Calculated properties

DFT-PBE predicts that Pb2Mn3O8 (C2/m, no. 12) has a largest atomic moment of 2.37 μB, a magnetisation of 0.00 T and a lead of parallel spins over the best other order of -24 meV per magnetic atom.
DFT-PBE gives MnCo6ZnH2 (Fm-3m) a largest atomic moment of 3.01 μB, a magnetisation of 0.34 T and a size of the spin polarisation at Fermi level of 92 %.
DFT-r2SCAN predicts that ScTi2Se4 (Cmmm, no. 65) has a largest atomic moment of 1.02 μB, a magnetisation of 0.00 T, a size of the spin polarisation at Fermi level of 0.0 % and a lead of parallel spins over the best other order of -62.9 meV per magnetic atom.
DFT-r2SCAN predicts that ThFe2Co3 (P6/mmm) has a largest atomic moment of 2.78 μB, a magnetisation of 1.22 T, a size of the spin polarisation at Fermi level of 45 % and a lead of parallel spins over the best other order of 94 meV per magnetic atom.